rev-vdW-DF2 gives an ordered monolayer of the thiol C6H6S (R-SH → RS* + H*, R = phenyl, H* on a surface anion) on bare α-Al2O3(1-102) slab (molecular coverage 2.74 nm⁻², 2 per periodic cell) (remark: not checked against measurements) an energy of reaction per attached molecule starting from the unfunctionalised substrate and the gas (negative if downhill) of -1.84 eV and a grafting energy per unit area from the vapour onto the ungrafted surface (negative = favourable) of -5.0 eV/nm².
r2SCAN+rVV10 on rev-vdW-DF2 geometries predicts that an ordered monolayer of the alkene C13H24 (Si-H* + R-CH=CH2 → Si-CH2CH2R*, R = undec-10-enyl) on Si(111) with a full monolayer of atomic H in atop positions (molecular coverage 5.21 nm⁻², 2 per periodic cell) (remark: not checked against measurements) has an energy of reaction per attached molecule starting from the unfunctionalised substrate and the gas (negative if downhill) of -1.72 eV.
BEEF-vdW on rev-vdW-DF2 geometries predicts that an ordered monolayer of C6H6O (R-OH → RO* + ½ H2, R = phenyl) on adsorbate-free W(110) surface (molecular coverage 3.54 nm⁻², 1 per periodic cell) (remark: not checked against measurements) has an energy of reaction per attached molecule starting from the unfunctionalised substrate and the gas (negative if downhill) of -1.07 eV and a bare-surface work function Φ_0 of 5.05 eV.
BEEF-vdW on rev-vdW-DF2 geometries gives an ordered monolayer of the carboxylic acid C19H38O2 (R-COOH → RCOO* + H*, R = octadecyl, H* on a surface anion) on unpassivated (110) face of rutile-structured GeO2 (molecular coverage 3.74 nm⁻², 2 per periodic cell) (remark: not checked against measurements; sensitive to the slab's thickness) an energy of reaction per attached molecule starting from the unfunctionalised substrate and the gas (negative if downhill) of -2.75 eV.
rev-vdW-DF2 gives an ordered monolayer of the thiol C11H25NS (R-SH → RS* + H*, R = 11-aminoundecyl, H* on a surface anion) on clean AlN(10-10) surface (molecular coverage 4.32 nm⁻², 2 per periodic cell) (remark: not checked against measurements) an energy of reaction per attached molecule starting from the unfunctionalised substrate and the gas (negative if downhill) of -3.93 eV and a grafting energy per unit area from the vapour onto the ungrafted surface (negative = favourable) of -17.0 eV/nm².
rev-vdW-DF2 gives an ordered monolayer of the thiol C12H26S (R-SH → RS* + H*, R = dodecyl, H* on a surface anion) on bare tetragonal SrTiO3(001), SrO-ended (molecular coverage 4.95 nm⁻², 3 per periodic cell) (remark: not checked against measurements; protons moved, so the layer isn't quite the equation's product) an energy of reaction per attached molecule starting from the unfunctionalised substrate and the gas (negative if downhill) of -2.08 eV and a grafting energy per unit area from the vapour onto the ungrafted surface (negative = favourable) of -10.3 eV/nm².
r2SCAN+rVV10 on rev-vdW-DF2 geometries gives an ordered monolayer of the amine C12H27N (R-NH2 → RNH2*, R = dodecyl) on clean GaN(10-10) surface (molecular coverage 3.04 nm⁻², 1 per periodic cell) (remark: not checked against measurements; protons moved, so the layer isn't quite the equation's product) an energy of reaction per attached molecule starting from the unfunctionalised substrate and the gas (negative if downhill) of -3.21 eV.
BEEF-vdW on rev-vdW-DF2 geometries gives an ordered monolayer of the phosphonic acid C6H2F5O3P (R-PO(OH)2 → RPO3H* + ½ H2, R = pentafluorophenyl) on clean NiAl(110) surface (molecular coverage 3.46 nm⁻², 2 per periodic cell) (remark: not checked against measurements) an energy of reaction per attached molecule starting from the unfunctionalised substrate and the gas (negative if downhill) of -2.20 eV and a bare-surface work function Φ_0 of 4.91 eV.
rev-vdW-DF2 predicts that an ordered monolayer of the amine C8H19N (R-NH2 → RNH2*, R = octyl) on bare Au(111) (4.58 molecules per nm², 1 per cell) (remark: not checked against measurements; without the herringbone reconstruction) has an energy of reaction per attached molecule starting from the unfunctionalised substrate and the gas (negative if downhill) of -1.08 eV, a grafting energy per unit area from the vapour onto the ungrafted surface (negative = favourable) of -4.9 eV/nm² and a bare-surface work function Φ_0 of 5.44 eV.
optB88-vdW on rev-vdW-DF2 geometries gives an ordered monolayer of the carboxylic acid C13H26O2 (R-COOH → RCOO* + ½ H2, R = dodecyl) on bare RuAl(110) (3.99 molecules per nm², 1 per cell) (remark: not checked against measurements; r2SCAN+rVV10's magnetism here may be an artefact) an energy of reaction per attached molecule starting from the unfunctionalised substrate and the gas (negative if downhill) of -2.73 eV.
BEEF-vdW on rev-vdW-DF2 geometries gives an ordered monolayer of the phosphonic acid C12H24F3O3P (R-PO(OH)2 → RPO3H* + H*, R = 12,12,12-trifluorododecyl, H* on a surface anion) on bare rutile SnO2(110) (3.11 molecules per nm², 2 per cell) (remark: not checked against measurements; sensitive to the slab's thickness; a proton has passed between the heads, so the equation gives their average form) an energy of reaction per attached molecule starting from the unfunctionalised substrate and the gas (negative if downhill) of -3.55 eV.
rev-vdW-DF2 gives an ordered monolayer of the phosphonic acid C6H7O3P (R-PO(OH)2 → RPO3H* + ½ H2, R = phenyl) on bare ZrN(100) (3.82 molecules per nm², 2 per cell) (remark: not checked against measurements) an energy of reaction per attached molecule starting from the unfunctionalised substrate and the gas (negative if downhill) of -4.16 eV, a grafting energy per unit area from the vapour onto the ungrafted surface (negative = favourable) of -15.9 eV/nm² and a bare-surface work function Φ_0 of 2.73 eV.
r2SCAN+rVV10 on rev-vdW-DF2 geometries gives an ordered monolayer of the phosphonic acid C7H9O3P (R-PO(OH)2 → RPO3H* + ½ H2, R = benzyl) on adsorbate-free Al(111) surface (molecular coverage 4.84 nm⁻², 2 per periodic cell) (remark: not checked against measurements; a thicker slab binds a little more weakly) an energy of reaction per attached molecule starting from the unfunctionalised substrate and the gas (negative if downhill) of -2.69 eV.
BEEF-vdW on rev-vdW-DF2 geometries predicts that an ordered monolayer of the thiol C18H38S (R-SH → RS* + ½ H2, R = octadecyl) on theta-TaN(0001) terminated by Ta (molecular coverage 4.48 nm⁻², 1 per periodic cell) (remark: not checked against measurements; the uncoated surface has a lower, rebuilt form) has an energy of reaction per attached molecule starting from the unfunctionalised substrate and the gas (negative if downhill) of -3.59 eV.
BEEF-vdW on rev-vdW-DF2 geometries predicts that an ordered monolayer of the carboxylic acid C13H23F3O2 (R-COOH → RCOO* + ½ H2, R = 12,12,12-trifluorododecyl) on adsorbate-free Ag(111) surface (molecular coverage 3.47 nm⁻², 1 per periodic cell) (remark: not checked against measurements) has an energy of reaction per attached molecule starting from the unfunctionalised substrate and the gas (negative if downhill) of -0.91 eV and a bare-surface work function Φ_0 of 4.68 eV.
optB88-vdW on rev-vdW-DF2 geometries predicts that an ordered monolayer of the alcohol C4H10O (R-OH → RO* + ½ H2, R = butyl) on adsorbate-free Cu(100) surface (molecular coverage 3.94 nm⁻², 1 per periodic cell) (remark: not checked against measurements) has an energy of reaction per attached molecule starting from the unfunctionalised substrate and the gas (negative if downhill) of -0.85 eV.
BEEF-vdW on rev-vdW-DF2 geometries predicts that an ordered monolayer of the thiol C11H25NS (R-SH → RS* + H*, R = 11-aminoundecyl, H* on a surface anion) on clean (101) facet of anatase-phase TiO2 (molecular coverage 5.17 nm⁻², 2 per periodic cell) (remark: not checked against measurements; protons moved, so the layer isn't quite the equation's product) has an energy of reaction per attached molecule starting from the unfunctionalised substrate and the gas (negative if downhill) of -1.02 eV.
BEEF-vdW on rev-vdW-DF2 geometries predicts that an ordered monolayer of the thiol C11H24OS (R-SH → RS* + H*, R = 11-hydroxyundecyl, H* on a surface anion) on bare (-111) surface of the monoclinic polymorph of ZrO2 (molecular coverage 4.51 nm⁻², 2 per periodic cell) (remark: not checked against measurements; protons moved, so the layer isn't quite the equation's product) has an energy of reaction per attached molecule starting from the unfunctionalised substrate and the gas (negative if downhill) of -1.32 eV.
optB88-vdW on rev-vdW-DF2 geometries predicts that an ordered monolayer of the phosphonic acid C4H11O3P (R-PO(OH)2 → RPO3H* + ½ H2, R = butyl) on bare CoSi2(111), ending in a Si-Co-Si trilayer (3.28 molecules per nm², 2 per cell) (remark: not checked against measurements; a proton has passed between the heads, so the equation gives their average form; includes a rearrangement of the surface) has an energy of reaction per attached molecule starting from the unfunctionalised substrate and the gas (negative if downhill) of -2.27 eV.
optB88-vdW on rev-vdW-DF2 geometries predicts that an ordered monolayer of the thiol C6H6S (R-SH → RS* + ½ H2, R = phenyl) on adsorbate-free Ir(111) surface (molecular coverage 3.93 nm⁻², 2 per periodic cell) (remark: not checked against measurements; a thicker slab probably binds a little more strongly) has an energy of reaction per attached molecule starting from the unfunctionalised substrate and the gas (negative if downhill) of -1.97 eV.
r2SCAN+rVV10 on rev-vdW-DF2 geometries gives an ordered monolayer of C6H6O (R-OH → RO* + H*, R = phenyl, H* on a surface anion) on bare β-Ga2O3(010) (1.46 molecules per nm², 1 per cell) (remark: not checked against measurements; the uncoated surface has a lower, rebuilt form; includes a rearrangement of the surface) an energy of reaction per attached molecule starting from the unfunctionalised substrate and the gas (negative if downhill) of -2.78 eV.
rev-vdW-DF2 predicts that an ordered monolayer of the amine C4H11N (R-NH2 → RNH2*, R = butyl) on adsorbate-free Nb(110) surface (molecular coverage 4.34 nm⁻², 1 per periodic cell) (remark: not checked against measurements) has an energy of reaction per attached molecule starting from the unfunctionalised substrate and the gas (negative if downhill) of -1.21 eV, a grafting energy per unit area from the vapour onto the ungrafted surface (negative = favourable) of -5.3 eV/nm² and a bare-surface work function Φ_0 of 4.68 eV.
r2SCAN+rVV10 on rev-vdW-DF2 geometries predicts that an ordered monolayer of the alkyne C10H18 (R-C≡CH → RCC* + ½ H2, R = octyl) on bare Ta(110) (5.21 molecules per nm², 2 per cell) (remark: not checked against measurements) has an energy of reaction per attached molecule starting from the unfunctionalised substrate and the gas (negative if downhill) of -4.72 eV and a bare-surface work function Φ_0 of 5.00 eV.
optB88-vdW on rev-vdW-DF2 geometries gives an ordered monolayer of the sulfonic acid C10H5F17O3S (R-SO3H → RSO3* + H*, R = 1H,1H,2H,2H-perfluorodecyl, H* on a surface anion) on clean MgO(100) surface (molecular coverage 2.84 nm⁻², 1 per periodic cell) (remark: not checked against measurements) an energy of reaction per attached molecule starting from the unfunctionalised substrate and the gas (negative if downhill) of -3.26 eV.